Simulation summary

Formula; Symmetry; System; Functional; Result
tetragonal intermetallic Zr5RuCo4; P4/mmm; -; DFT (PBEsol); "near-Fermi-level density of states (DOS, window half-width ≈ 0.2 eV) 0.998 states/eV per atom; maximum spin magnetic moment on a single atom 0.000 μB"
TaPt3S4Se4; P3m1; Te substituting for S (site 4 of 4), 1 in 12; HSE06+D3(BJ); near-Fermi-level density of states (DOS, window half-width ≈ 0.4 eV) 0.159 states/eV per atom
TiNiSnS3; -; As substituting for Sn in a sheet, 1 in 6; DFT (r2SCAN); energy of substitution -0.21 eV
(010)-oriented monoclinic LiSeAsS surface; Cm; thickness t = 13.2 Å; DFT (r2SCAN); electron affinity χ 4.41 eV
orthorhombic NbW3S2Se6; Imm2; neutral Se on the W site (Se_W) (next to 4 S and 2 Se), 24 atoms/cell; rev-vdW-DF2; near-Fermi-level density of states (DOS, window half-width ≈ 0.4 eV) 0.243 states/eV per atom
(101)-oriented gamma-CuTi-type TiAg surface; -; thickness t = 5.4 Å; DFT (PBEsol); E_surf 1.79 J/m²
tetragonal potassium gold hydride KAuH3; I4/mmm; Cu on the Au site (Cu_Au) (4-fold site), 1 out of 8; GW (G₀W₀@r2SCAN); "calculated largest gap near EF 1.517 eV; calculated energy gap between occupied and unoccupied states 1.517 eV"
(110)-oriented tetragonal intermetallic Pt4AuCu surface; P4/mmm; thickness t = 7.8 Å; EAM (force field); E_surf 2.03 J/m²